Calculated properties

At the HSE06+D3(BJ) level, rhombohedral S2 Zr1 (R-3m, #166) (at 2 GPa) shows a calculated band gap E_g of 0.91 eV. Experimentally, S2 Zr1 (P-3m1) at ambient pressure has a band gap of 1.82 eV. According to DFT-PBEsol, orthorhombic Ru1 Ti1 (Cmmm, #65) has an EPC constant λ of 0.496 and a mean free path l_e of conduction electrons at room temperature of 6.378 nm. According to PBEsol+SOC, orthorhombic Co1 Nb2 Ni3 Si4 (C222, #21) has a calculated band gap E_g of 0.00 eV. At the r2SCAN+D3(BJ)-ATM level, rhombohedral Bi1 Na7 O6 (R3, #146) shows a CBM effective mass of 0.42 m0. At the PET-OMAD-S (machine-learned potential) level, InAl3P2SbAs (Cm) shows a polycrystalline P-wave velocity of 5.274 km/s, a transverse sound velocity v_t of the polycrystalline aggregate of 2.874 km/s and a Debye temperature from elastic constants of 330.0 K. At the PET-MAD-S 1.6 (machine-learned potential) level, cubic Cl1 Na1 O6 Ra2 (Fm-3m, #225) shows a bulk modulus B of 85 GPa. At the DFT-r2SCAN level, rhombohedral I1 K1 O6 Sr2 (R-3, #148) (+1.5% biaxial strain in the (11-20) plane, other dimensions held) shows an elastic strain energy of 3.067 meV atom⁻¹ and a ⟨σ_∥⟩ (tension positive) of 2.044 GPa. At the DFT-PBEsol level, CaAg3Si2 (P6/mmm) shows a DOS near E_F (about ±0.2 eV) of 0.462 states/eV per atom, a modulus of rigidity (Hill average) of 30.19 GPa, an E_VRH of 80.96 GPa, an elastic stiffness constant C11 of 121.3 GPa, an elastic stiffness constant C12 of 68.15 GPa and an elastic stiffness constant C13 of 55.61 GPa. According to DFT-r2SCAN, trigonal C1 N1 Sn2 Zr4 (P-3m1, #164) has a volume of 17.7 Å³ per atom. According to vdW-DF3-opt1, rhombohedral B1 In1 P1 Sb1 (R3m, #160) (-0.5% uniaxial strain along [0001]) has a calculated band gap E_g of 0.48 eV. At the DFT (LDA) level, hexagonal As1 Hf1 Nb1 P1 (P6₃mc, #186) shows a DOS near E_F (about ±0.2 eV) of 0.438 states/eV per atom. According to AM05, tetragonal In1 La2 Mg1 N1 (P4/mmm, #123) has a DOS near E_F (about ±0.2 eV) of 0.351 states/eV per atom.